CaNi3Sb2(100) surface (#12)
functional: the study of adsorption in HSE06+D4 (starting from r2SCAN's structures)
HSE06-D4 adsorption energy of CH3: 0.71 eV

Pd6Se(100) surface (#62)
functional: the study of adsorption in HSE06+D4 (starting from r2SCAN's structures)
remark: on one of two sides that nearly tie
HSE06-D4 adsorption energy of CH3: 0.37 eV
carbon adsorption energy minus CH3 adsorption energy from HSE06 with the D4 dispersion correction: 0.24 eV